Simulation summary

* LaTaON2 in Ima2, (010) surface: r²SCAN+rVV10 surface energy 1.94 J/m²
* GeTeS in P-1: r²SCAN+rVV10 density 4.39 g/cm³, energy above competing phases 0 meV/atom, cohesive energy 3.44 eV/atom [experiment: GeTeS (β): density 4.7 g/cm³ (phase obtained by shock compression)]
* TaVRu2 in I4/mmm: DFT (PBEsol) formation energy -0.22 eV per atom
* CsBeVS3 in P21/m: DFT (r2SCAN) formation energy -1.26 eV per atom
* NaLaTc2O6 in Pmn2_1: hybrid DFT (HSE06) formation energy -2.18 eV per atom
* RuAl2Si in P4/nmm: DFT (r2SCAN) formation energy -0.39 eV per atom
* ScRhP in Pnma: DFT (r2SCAN) shear modulus 94 GPa, Young's modulus 240 GPa
* Cu5NiAl6Se10S2 in Pmm2: DFT (r2SCAN) formation energy -0.75 eV per atom
* Mn3Bi in P63/mmc: DFT (r2SCAN) density 8.41 g/cm³, cohesive energy 2.84 eV/atom, states at Fermi level 0.705 per eV per atom
* ZrNb3Mn8 in P-4m2, (110) surface: DFT (r2SCAN) surface energy 2.31 J/m²
* Hf3O5 in P2_1/m: DFT (r2SCAN) volume 12.2 Å³ per atom
* V3O4 in I4_1/amd: hybrid DFT (HSE06) mean altermagnetic splitting in HSE06 0.082 eV